First-principles data

Compound & Symmetry & Functional & Ratio of absorption cross-section to particle volume for a small sphere suspended in water at wavelengths of 400 to 700 nm [μm²/μm³] & Ratio of absorption cross-section to particle volume for a small sphere suspended in water at wavelengths of 700 to 1350 nm [μm²/μm³] \\
\hline
BaCaAuZn & Amm2, orthorhombic & r²SCAN & 37 & 7.1 \\
Ta2Cr3Ge & P63/mmc & r²SCAN & 11 & 3.1 \\
Hf5TiC5 & C2/m, monoclinic & r²SCAN & 16 & 5.4 \\
CaLaRhGe2 & C2/m, monoclinic & r²SCAN & 18 & 6.8 \\
Hf6PtIn2 & P-62m & r²SCAN & 15 & 5.8 \\
Ni7Si8 & P2/m & r²SCAN & 14 & 6.4 \\
Li2MgIr & P-43m, cubic & r²SCAN & 19 & 4.1 \\
Ti4MnIr3 & I4/mmm & r²SCAN & 8.7 & 4.6 \\
Sc5Pb3 & P63/mcm & r²SCAN & 16 & 3.8 \\
GdIr2B2 & Fddd, orthorhombic & r²SCAN & 12 & 9.4 \\
TiTaNi & Fmmm, orthorhombic & r²SCAN & 13 & 3.7 \\
Ni2Rh2Zn & C2/m, monoclinic & r²SCAN & 12 & 2.8 \\